Simulation summary

We ran DFT-r2SCAN on N interstitial at the (101) twin boundary in MnP-type NiSi (one impurity atom per 1.01 nm²) (remark: not checked against measurements) and found that its segregation energy from an interstitial site in bulk NiSi (negative if bound) (most stable site) is -1.10 eV.